First-principles data

Hf on W's site in free-standing monolayer 2H-WSe2 | rev-vdW-DF2 (remark: a lower bound, as the guest's own compounds aren't counted; not checked against measurements) | E^f[D^0] at the W-rich limit, with hcp Hf as the Hf reservoir: -0.73 eV | E^f[D^0] at the Se-rich limit, with hcp Hf as the Hf reservoir: -2.21 eV
substitutional defect Sn_W in an unsupported 2H-WS2 sheet one monolayer thick | r²SCAN+rVV10 (remark: a lower bound, as the guest's own compounds aren't counted; not checked against measurements) | zero-charge defect formation energy, tungsten-rich growth conditions, α phase of tin as reference: 5.31 eV | zero-charge defect formation energy, sulfur-rich growth conditions, α phase of tin as reference: 2.77 eV
P on S's site beside a vacancy of S across the layer in free-standing monolayer 2H-MoS2 | HSE (remark: a lower bound, as the guest's own compounds aren't counted; not checked against measurements) | ΔHf of the neutral defect, Mo-rich, P referenced to black P: 1.83 eV | ΔHf of the neutral defect, S-rich, P referenced to black P: 4.75 eV
free-standing hexagonal BN monolayer with one N atom replaced by OH | r²SCAN+rVV10 (remark: not checked against measurements) | formation energy when neutral (from O2 gas, H2 gas and N2 gas): -0.61 eV
substitutional defect Hf_Te in an unsupported 2H-MoTe2 sheet one monolayer thick | HSE (remark: a lower bound, as the guest's own compounds aren't counted; not checked against measurements) | E^f[D^0] at the Mo-rich limit, with hcp Hf as the Hf reservoir: 1.52 eV | E^f[D^0] at the Te-rich limit, with hcp Hf as the Hf reservoir: 2.02 eV
substrate-free 1L 1T-HfS2 containing an intralayer C interstitial | HSE (remark: the same atoms are lower as another defect; not checked against measurements) | formation energy when neutral (from graphite): 4.19 eV
Si adatom on free-standing monolayer 2H-MoSe2 | HSE (remark: the same atoms are lower as another defect; not checked against measurements) | formation energy when neutral (from diamond-structure Si): 3.54 eV
Pt-site Re in free-standing 1T-PtSe2 single layer | rev-vdW-DF2 (remark: not checked against measurements) | formation energy when neutral (from hcp Re and fcc Pt): 1.74 eV